MnO4Rb3 [No. 121] (P = 2 GPa) was studied in DFT (r2SCAN), where its maximum spin magnetic moment on a single atom equals 1.689 μ_B. Within hybrid DFT (HSE06), Gd2CN2O2 [P-3m1] (-0.8% biaxial strain in the (0001) plane) is found to have a maximum spin magnetic moment on a single atom of 6.844 μ_B. AgCoO6Y2 [No. 148] (keeping the Y2CoCuO6 lattice) was studied in DFT (r2SCAN) (remark: doubtful), where its maximum spin magnetic moment on a single atom equals 0.585 μ_B. CsMnO4Rb2 [No. 82] (keeping the CsRb2ReO4 lattice) was studied in hybrid DFT (HSE06), where its maximum spin magnetic moment on a single atom equals 1.796 μ_B. Within hybrid DFT (HSE06), Mg2O8V3 [No. 12] (+1.5% isotropic strain within the (001) plane) is found to have a maximum spin magnetic moment on a single atom of 0.985 μ_B, a total energy per atom referenced to zero strain of 2.991 meV atom⁻¹ and a half-trace of the in-plane stress tensor (compression negative) of 3.304 GPa. Within AM05, LaMnO6Sb [No. 149] (+2% isotropic strain within the (0001) plane) is found to have a maximum spin magnetic moment on a single atom of 2.591 μ_B. Within HSE12s, BrCe2ClSe2 [No. 115] is found to have a maximum spin magnetic moment on a single atom of 0.984 μ_B. Within hybrid DFT (HSE06), Ti2Hf2O7 [C2/m] is found to have a maximum spin magnetic moment on a single atom of 0.900 μ_B. F6FeGe2 [No. 2] (-1% isotropic strain within the (001) plane) was studied in rev-vdW-DF2, where its maximum spin magnetic moment on a single atom equals 3.645 μ_B, its total energy per atom referenced to zero strain equals 0.715 meV atom⁻¹ and its half-trace of the in-plane stress tensor (compression negative) equals -0.428 GPa. Sr3LaRuZnO8 [Amm2] (+1.6% biaxial strain in the (100) plane) was studied in DFT (r2SCAN), where its maximum spin magnetic moment on a single atom equals 2.014 μ_B, its total energy per atom referenced to zero strain equals 4.265 meV atom⁻¹ and its half-trace of the in-plane stress tensor (compression negative) equals 3.203 GPa. CuNpSe2 [No. 14] was studied in DFT (LDA), where its maximum spin magnetic moment on a single atom equals 3.555 μ_B. Within mTASK, C10H10FeN4O10 [No. 2] (P = 3 GPa) is found to have a maximum spin magnetic moment on a single atom of 3.782 μ_B. Within GAM, Li2MnO6Te [No. 146] (up-up-down magnetic order) is found to have a maximum spin magnetic moment on a single atom of 2.984 μ_B and an energy relative to the ferromagnetically initialized state of 11.74 meV per Mn atom. manganese disulphide (MnS2) [No. 186] (magnetic configuration: parallel) was studied in r2SCAN+SOC, where its maximum spin magnetic moment on a single atom equals 3.106 μ_B and its maximum on-site orbital magnetic moment (absolute value) equals 0.001 μ_B. Experimentally, MnS2 (pyrite, Pa-3) has an ordered moment of 5 μB (for Mn). Cl4O2PuRb2 [No. 12] (+1.6% isotropic strain within the (001) plane) was studied in r2SCANh, where its maximum spin magnetic moment on a single atom equals 2.262 μ_B. As2Ni3O8 [No. 2] was studied in hybrid DFT (HSE06) (remark: doubtful: the run may have ended in a false, metastable or unconverged electronic or spin state), where its maximum spin magnetic moment on a single atom equals 1.758 μ_B.